With DFT-r2SCAN, we obtain for anatase (O2Ti) a B0 of 199 GPa. In the lab, it shows a bulk modulus of 179 GPa (anatase, K' refined as 4.5, high-pressure X-ray diffraction). Calculations on Au2InLu2 (space group P4/mbm, no. 127) with DFT-r2SCAN yield a B0 of 98 GPa.